{"formula": "lone CH₄ molecule on free-standing monolayer 1H-MoS₂ with a hole of one ring made by removing three Mo and three S columns", "case": "in its physisorption well", "xc": "r²SCAN+rVV10", "remark": "the well may be in a higher spin state; the molecule can also react with the sheet", "COM distance from the sheet midplane [Å]": 0.20, "in-plane radial distance r of the center of mass from the defect center [Å]": 0.07, "net Bader charge on the molecule [e]": -0.06, "d_min(H_mol–Mo_sheet) [Å]": 2.76, "d_min(C_mol–Mo_sheet) [Å]": 3.60, "longest intramolecular C-H bond length [Å]": 1.101}